Simulation summary

According to r2SCAN+rVV10, an isolated GaN(0001) slab of 2 cation planes built from the P6_3mc wurtzite phase (2×2 cell, with 3 × (F⁻ added on the positive face and H⁺ added on the negative face) per 35 Å² cell) (remark: not checked against measurements) has a σ_surf along the 6.37 Å cell vector (tension-positive convention) of 0.90 N/m, a surface stress in the in-plane direction orthogonal to the 6.37 Å edge of the surface cell (positive values tensile) of 0.90 N/m and a shear surface stress along the 6.37 Å cell edge (absolute value) of 0.00 N/m.